r2SCAN run on CsCN7 (space group P212121) finished: effective mass of electrons = 11.00 m_0
r2SCAN+rVV10 run on GeO2N (space group Pm) finished: effective mass of electrons = 0.73 m_0
r2SCAN+rVV10 run on CsKAuSb (space group P2_1/m) finished: effective mass of electrons = 0.42 m_0
r2SCAN+rVV10 run on Ca3MgTe4 (space group Cmmm) finished: effective mass of electrons = 0.41 m_0
r2SCAN+U run on InCrF6 (space group R-3) finished: effective mass of electrons = 1.90 m_0
r2SCAN+rVV10 run on Bi2Sn3Te6 (space group R-3m) finished: effective mass of electrons = 0.26 m_0
r2SCAN run on CaBiO2At (space group I4mm) finished: effective mass of electrons = 0.33 m_0
r2SCAN+rVV10 run on RbInNpCl6 (space group P42nm) finished: effective mass of electrons = 38.00 m_0
r2SCAN+rVV10 run on C13H22SSi2 (space group P-1) finished: effective mass of electrons = 3.90 m_0
r2SCAN+rVV10 run on C15H12O5 (space group P-1) finished: effective mass of electrons = 3.90 m_0
r2SCAN run on K2Ac2Zr3O10 (space group I4/mmm) finished: effective mass of electrons = 0.58 m_0
r2SCAN+rVV10 run on C16H23N3O5 (space group P1) finished: effective mass of electrons = 6.70 m_0
r2SCAN+rVV10 run on LiPuSn2Se4 (space group P2/m) finished: effective mass of electrons = 4.70 m_0
r2SCAN+rVV10 run on Sc(ClO4)2(OH)·H2O (space group P21/c) finished: effective mass of electrons = 25.00 m_0
r2SCAN+rVV10 run on ordered Cs1.5K0.5CuAs (space group Pm) finished: effective mass of electrons = 0.43 m_0
r2SCAN+rVV10 run on C8H20BNaO4 (space group P2_12_12) finished: effective mass of electrons = 1.60 m_0
r2SCAN+rVV10 run on Tl2PbIn2Cl6 (space group C2/m) finished: effective mass of electrons = 0.48 m_0
r2SCAN run on Th3As2N2 (space group C2/m) finished: effective mass of electrons = 0.36 m_0
r2SCAN run on BaErAgS3 (space group C2/m) finished: effective mass of electrons = 0.47 m_0
r2SCAN run on YBiO4 (space group P21/c) finished: effective mass of electrons = 0.47 m_0
r2SCAN+U run on CaUO3 (space group Pmma) finished: effective mass of electrons = 0.99 m_0
r2SCAN+rVV10 run on germanium diphosphide (GeP2) (space group Pbam) finished: effective mass of electrons = 0.33 m_0
r2SCAN+rVV10 run on C3H7KN8O4 (space group P-1) finished: effective mass of electrons = 24.00 m_0
r2SCAN run on Sr2PbZrO6 (space group P2_1/c) finished: effective mass of electrons = 0.50 m_0
r2SCAN run on Cs2KRuF6 (space group Fm-3m) finished: effective mass of electrons = 15.00 m_0
r2SCAN+rVV10 run on Si3H (space group R-3m) finished: effective mass of electrons = 0.32 m_0
r2SCAN run on zirconyl fluoride (ZrOF2) (space group Pnna) finished: effective mass of electrons = 2.00 m_0
r2SCAN+rVV10 run on C28H20Br2HgN8O2 (space group P-1) finished: effective mass of electrons = 6.20 m_0
r2SCAN run on hafnium(IV) nitride (Hf3N4) (space group C2/m) finished: effective mass of electrons = 0.60 m_0
r2SCAN run on SrAg5F8 (space group I-4m2) finished: effective mass of electrons = 3.80 m_0
r2SCAN run on K2CuCdF6 (space group P4/mmm) finished: effective mass of electrons = 20.00 m_0
r2SCAN run on K3Sc3TiS8 (space group R-3m) finished: effective mass of electrons = 1.90 m_0